Computed values

compound & case & functional & remark & core-level C 1s binding energy (from the vacuum level of the adsorbate-free surface, calibrated to one measured line) [eV] \\
\hline
α-cristobalite SiO$_2$(101) surface with 4.9 single silanol groups per nm² & C atom (in a molecule with no bond to the surface; bonded to H and 2 C; one of 5 alike) of intact adsorbed aniline, at a coverage of 0.61/nm² & r2SCAN ΔSCF on r2SCAN+rVV10 geometries & its lab check passed, but had no case like this & 290.22 \\